DFT results

PBEsol run on Mn2Sb (space group P4/nmm), (100) facet, 3.9-Å-thick slab (remark: not the ground state) finished: average nearest-neighbor distance ⟨dNN⟩ = 2.631 angstrom, vertical distance between the film's topmost and bottommost nuclei = 2.890 angstrom, smallest interatomic separation = 2.613 angstrom
PBE+D3(BJ) run on Bi2Br3I3 (space group Cm), atomically thin sheet, 1L finished: average nearest-neighbor distance ⟨dNN⟩ = 2.960 angstrom, z_max − z_min of the atomic positions = 3.757 angstrom, a = 7.325 angstrom, unit cell dimension b = 12.77 angstrom
r2SCAN run on Ag2HgSiTe4 (space group I-42m), (100) facet, 12.6-Å-thick slab finished: average nearest-neighbor distance ⟨dNN⟩ = 2.606 angstrom, vertical distance between the film's topmost and bottommost nuclei = 12.86 angstrom, smallest interatomic separation = 2.457 angstrom
PBEsol run on Nb2AsP (space group Pc), (010) facet, 14.3-Å-thick slab finished: average nearest-neighbor distance ⟨dNN⟩ = 2.509 angstrom, vertical distance between the film's topmost and bottommost nuclei = 13.48 angstrom, smallest interatomic separation = 2.382 angstrom